First-principles data

At the PBEsol level, tetragonal MgAg₂GeSe₄ (I4̄) shows a min. optical phonon freq. at Γ (imag. as negative) of 19.08 cm⁻¹. According to PET-OMat-S (machine-learned potential), tetragonal MgHgTe₂ (I4̄2d) has a min. optical phonon freq. at Γ (imag. as negative) of 26.75 cm⁻¹, an average lattice thermal conductivity at 300 K of 1.106 W m-1 K-1, a κph(300 K) perpendicular to the c axis of 1.135 W m-1 K-1, a c-axis component of the lattice thermal conductivity tensor at 300 K of 1.047 W m-1 K-1 and an orientation-averaged phonon thermal conductivity at 300 K for isotopically pure material of 1.114 W m-1 K-1. According to SG4, hexagonal SrIr₃B₂ (P6/mmm) has a min. optical phonon freq. at Γ (imag. as negative) of 99.47 cm⁻¹. According to HISS, NbW3 (P4/mmm) has a min. optical phonon freq. at Γ (imag. as negative) of 136.8 cm⁻¹. At the PET-MAD-S 1.6+D3(BJ) (machine-learned potential) level, monoclinic Mg₈SeSTe₆ (Pm) (ε_[010] = +1%, uniaxial) shows a min. optical phonon freq. at Γ (imag. as negative) of 42.55 cm⁻¹. At the PBEsol level, tetragonal YAg₂Zn₂ (I4/mmm) ((110) in-plane biaxial strain of +2.4%, no out-of-plane cell relaxation) shows a min. optical phonon freq. at Γ (imag. as negative) of 88.26 cm⁻¹. According to PBEsol, Sc2Ni2Si (Immm) has a min. optical phonon freq. at Γ (imag. as negative) of 162.8 cm⁻¹, an electron-phonon coupling constant λ of 0.490 and an electronic MFP λe (T = 300 K) of 3.437 nm. According to r²SCAN, cubic MnFeAl₂ (Fm3̄m) has a min. optical phonon freq. at Γ (imag. as negative) of 152.3 cm⁻¹.